Simulation summary

Crystal; Symmetry; Functional; Remark; Result
BaNiN₃; #12; HSE06 with spin–orbit coupling; -; "intrinsic S(900 K) along the σ_max axis 707 μV/K; intrinsic S at T = 900 K along the principal axis with the second-largest σ 260 μV/K; intrinsic thermopower along the third most conductive direction at 900 K -726 μV/K"
AgCu(BF4)2; P-3m1; r2SCAN with spin–orbit coupling; "The undoped crystal's own electrons and holes change the coefficient by 10 μV/K or more up to 10¹⁹ per cm³ at 600 K and up to 10²⁰ at 900 K, and the second set's often at heavier doping and lower temperature too. Those values, of which some even have their sign reversed, hang on the gap, and on giving electrons and holes the same relaxation time. r2SCAN usually makes a gap too narrow. HSE06 gives these bands a gap of 3.28 eV; The holes are so heavy that they may hop rather than move in bands, which the calculation assumes"; Seebeck coefficient S of the undoped material at 600 K -890 μV/K
cobalt phosphoselenide (CoPSe); #61; r2SCAN with spin–orbit coupling; The undoped crystal's own electrons and holes change the coefficient by 10 μV/K or more up to 10¹⁹ per cm³ at 900 K, and the second set's often at heavier doping and lower temperature too. Those values hang on the gap, and on giving electrons and holes the same relaxation time. r2SCAN usually makes a gap too narrow; "intrinsic a-axis thermopower at 900 K -65 μV/K; thermoelectric power of the undoped crystal parallel to the c axis at 600 K 7 μV/K"
YCuO₃; #57; r2SCAN with spin–orbit coupling; The undoped crystal's own electrons and holes change the coefficient by 10 μV/K or more up to 10¹⁸ per cm³ at 900 K, and the second set's often at heavier doping and lower temperature too. Those values hang on the gap, and on giving electrons and holes the same relaxation time. r2SCAN usually makes a gap too narrow; "intrinsic a-axis thermopower at 600 K 372 μV/K; thermopower S (undoped, b direction, 600 K) 990 μV/K; thermoelectric power of the undoped crystal parallel to the c axis at 600 K -69 μV/K"
Y₂GeNbN₅; #36; r2SCAN with spin–orbit coupling; The undoped crystal's own electrons and holes change the coefficient by 10 μV/K or more up to 10¹⁸ per cm³ at 600 K and up to 10¹⁹ at 900 K, and the second set's often at heavier doping and lower temperature too. Those values, of which some even have their sign reversed, hang on the gap, and on giving electrons and holes the same relaxation time. r2SCAN usually makes a gap too narrow. HSE06 gives these bands a gap of 1.09 eV; thermoelectric power of the undoped crystal parallel to the c axis at 900 K -26 μV/K
CuAl₃As₂Se₂; #115; HSE06 with spin–orbit coupling; -; "intrinsic a-axis thermopower at 900 K -516 μV/K; thermoelectric power of the undoped crystal parallel to the c axis at 900 K -614 μV/K"
Bi₃AsS₆; #11; r2SCAN with spin–orbit coupling; The undoped crystal's own electrons and holes change the coefficient by 10 μV/K or more up to 10¹⁸ per cm³ at 600 K and up to 10²⁰ at 900 K, and the second set's often at heavier doping and lower temperature too. Those values, of which some even have their sign reversed, hang on the gap, and on giving electrons and holes the same relaxation time. r2SCAN usually makes a gap too narrow. HSE06 gives these bands a gap of 0.95 eV; intrinsic thermopower along the third most conductive direction at room temperature -20 μV/K
CoAuS₂; #166; HSE06 with spin–orbit coupling; -; "intrinsic a-axis thermopower at 600 K -112 μV/K; thermoelectric power of the undoped crystal parallel to the c axis at 900 K -184 μV/K"
BiCuP₂Se₆; #148; r2SCAN with spin–orbit coupling; The undoped crystal's own electrons and holes change the coefficient by 10 μV/K or more up to 10¹⁸ per cm³ at 900 K, and the second set's often at heavier doping and lower temperature too. Those values hang on the gap, and on giving electrons and holes the same relaxation time. r2SCAN usually makes a gap too narrow; Seebeck coefficient S of the undoped material at 600 K -471 μV/K
ordered Sn₀.₅Si₀.₅Se₂; #112; HSE06 with spin–orbit coupling; -; Seebeck coefficient S of the undoped material at 600 K -866 μV/K
KYTe₂; #166; HSE06 with spin–orbit coupling; -; Seebeck coefficient S of the undoped material at 900 K -41 μV/K
CuTaS₃; #62; r2SCAN with spin–orbit coupling; The undoped crystal's own electrons and holes change the coefficient by 10 μV/K or more up to 10¹⁹ per cm³ at 600 K and up to 10²⁰ at 900 K, and the second set's often at heavier doping and lower temperature too. Those values, of which some even have their sign reversed, hang on the gap, and on giving electrons and holes the same relaxation time. r2SCAN usually makes a gap too narrow; thermoelectric power of the undoped crystal parallel to the c axis at room temperature 4 μV/K
copper(I) oxide (Cu₂O); #11; HSE06 with spin–orbit coupling; -; "intrinsic S(300 K) along the σ_max axis -645 μV/K; intrinsic S(600 K) along the σ_max axis -368 μV/K; intrinsic S(900 K) along the σ_max axis -263 μV/K; intrinsic S at room temperature along the principal axis with the second-largest σ -184 μV/K; intrinsic S at T = 600 K along the principal axis with the second-largest σ -112 μV/K; intrinsic S at T = 900 K along the principal axis with the second-largest σ -93 μV/K"
Ge₃Te₂Se; #156; HSE06 with spin–orbit coupling; -; intrinsic a-axis thermopower at 900 K -20 μV/K
Ca₄N₂S; #63; HSE06 with spin–orbit coupling; -; Seebeck coefficient S of the undoped material at 900 K -593 μV/K
CuAu-ordered GaAs₀.₅P₀.₅; #115; HSE06 with spin–orbit coupling; -; intrinsic a-axis thermopower at 900 K -124 μV/K